the reactant complex of the gas-phase insertion CuCl + SiHCl → Cu(SiHCl2), singlet by PBE0-D3(BJ)//ωB97X-D3(BJ) (remark: not checked against measurements) => enthalpy at 298 K relative to the separated reactants -182.6 kJ/mol
prereaction complex for the ligand exchange TiHBr3(g) + BH3(g) → TiH2Br2(g) + BH2Br(g), total electron spin 0 by PW6B95-D3(BJ)//ωB97X-D3(BJ) (remark: not checked against measurements) => enthalpy at 298 K relative to the separated reactants -201.6 kJ/mol
the product complex of the gas-phase ligand exchange Ti(CH3)3F + Al(CH3)3 → Ti(CH3)4 + Al(CH3)2F, singlet by PW6B95-D3(BJ)//ωB97X-D3(BJ) (remark: not checked against measurements) => enthalpy at 298 K relative to the separated reactants -62.0 kJ/mol
prereaction complex for the ligand exchange WHF5(g) + AlH3(g) → WH2F4(g) + AlH2F(g), total electron spin 0 by ωB97M-V//ωB97X-D3(BJ) (remark: not checked against measurements) => enthalpy at 298 K relative to the separated reactants -92.4 kJ/mol
the reactant complex of the gas-phase oxygen transfer Ru(CO)3 + N2O → RuO(CO)3 + N2, singlet by PW6B95-D3(BJ)//ωB97X-D3(BJ) (remark: not checked against measurements) => enthalpy at 298 K relative to the separated reactants -82.3 kJ/mol
product complex of the gas-phase protolysis Hf(N(CH3)2)3Cp + N2H4 → Hf(N(CH3)2)2(NH2NH)Cp + HN(CH3)2, total electron spin 0 by r2SCAN-D4//ωB97X-D3(BJ) (remark: not checked against measurements) => enthalpy at 298 K relative to the separated reactants -56.8 kJ/mol
complex of Sc(N(CH3)2)2(CH3O) with HN(CH3)2 formed in the gas-phase protolysis of Sc(N(CH3)2)3 by CH3OH, total electron spin 0 by ωB97M-V//ωB97X-D3(BJ) (remark: not checked against measurements) => enthalpy at 298 K relative to the separated reactants -203.4 kJ/mol
reactant complex of the gas-phase ligand exchange Sn(N(CH3)2)4 + Al(CH3)3 → Sn(N(CH3)2)3(CH3) + Al(N(CH3)2)(CH3)2, total electron spin 0 by PW6B95-D3(BJ)//ωB97X-D3(BJ) (remark: not checked against measurements) => enthalpy at 298 K relative to the separated reactants -112.9 kJ/mol
reactant complex of the gas-phase protolysis Rh(MeCp)(chd) + HCOOH → Rh(HCOO)(chd) + MeCpH, singlet; MeCpH: 1-methylcyclopentadiene, chd: 1,3-cyclohexadiene by PBE0-D3(BJ)//ωB97X-D3(BJ) (remark: not checked against measurements) => enthalpy at 298 K relative to the separated reactants -29.1 kJ/mol
product complex for the gas-phase ligand-exchange reaction MoO2I2 + Al(C2H5)3 → MoO2(C2H5)I + Al(C2H5)2I, total electron spin 0 by ωB97M-V//ωB97X-D3(BJ) (remark: not checked against measurements) => enthalpy at 298 K relative to the separated reactants -159.7 kJ/mol
product complex for the gas-phase ligand-exchange reaction TaHI4 + AlH3 → TaH2I3 + AlH2I, total electron spin 0 by PW6B95-D3(BJ)//ωB97X-D3(BJ) (remark: not checked against measurements) => enthalpy at 298 K relative to the separated reactants -136.8 kJ/mol
reactant-side complex (gas-phase protolysis, SiF(OCH3)3 + HF → SiF2(OCH3)2 + CH3OH), total electron spin 0 by PBE0-D3(BJ)//ωB97X-D3(BJ) (remark: not checked against measurements) => enthalpy at 298 K relative to the separated reactants -35.1 kJ/mol
intermediate species in the vapor-phase ligand exchange of TaCl5 with In(CH3)3 producing Ta(CH3)Cl4 and In(CH3)2Cl, off-path singlet with both the original and the newly formed bonds by ωB97M-V//ωB97X-D3(BJ) (remark: not checked against measurements) => enthalpy at 298 K relative to the separated reactants -70.1 kJ/mol
reactant-side complex (gas-phase protolysis, ReCl5 + CH3OH → Re(CH3O)Cl4 + HCl), triplet state by PBE0-D3(BJ)//ωB97X-D3(BJ) (ωB97X-V for some structures) (remark: not checked against measurements; strong spin-orbit coupling is left out) => enthalpy at 298 K relative to the separated reactants -66.2 kJ/mol
prereaction complex for the ligand exchange WH2Br3(g) + AlH3(g) → WH3Br2(g) + AlH2Br(g), spin multiplicity 2 by ωB97M-V//ωB97X-D3(BJ) (remark: not checked against measurements; strong spin-orbit coupling is left out) => enthalpy at 298 K relative to the separated reactants -115.5 kJ/mol
product complex for the gas-phase ligand-exchange reaction AlF3 + In(CH3)3 → Al(CH3)F2 + In(CH3)2F, total electron spin 0 by PW6B95-D3(BJ)//ωB97X-D3(BJ) (remark: not checked against measurements) => enthalpy at 298 K relative to the separated reactants -179.2 kJ/mol